Simulation summary

Task: estimate the r²SCAN result for an In atom (neighbours O at 2.02, 2.08, 2.08 and 2.18 Å; nearest metal Ga at 3.32 Å; 4.49 Å from the defect) at an O vacancy holding one H (charge 0; as H on metal; the missing O was bonded to 1 In, 1 Ga and 1 Zn; nearest metals Ga at 1.6 Å, In at 1.8 Å, Ga at 2.6 Å, Ga at 3.5 Å and Ga at 3.6 Å) in InGaZnO4 in the amorphous state (remark: not checked against measurements; a learned potential made the glass; the structure isn't a minimum in HSE06; this method's Ga and In couplings were 30 to 70% too small in two measured radicals; the isotropic part lacks core polarization; this form is never the stable one in HSE06).
Answer: isotropic part of the ¹¹⁵In hyperfine tensor 47.6 MHz, smallest-magnitude principal value of the ¹¹⁵In hyperfine tensor 45.1 MHz, ¹¹⁵In hyperfine coupling tensor principal component (intermediate in magnitude) 45.5 MHz and ¹¹⁵In hyperfine interaction along the principal axis of strongest coupling 52.2 MHz

Q: What does r²SCAN give for an additional copper atom in the amorphous Si2N2O matrix (charge 0, mean over cells' lowest sites) (remark: a learned potential made the glass; charge or spin leaves the guest in some cells; an electronic state is unsure; the guest binds to a flaw of the glass in some cells)?
A: The atoms-in-molecules (AIM) charge on Cu is 0.51 e and the net spin magnetization is 1 μB.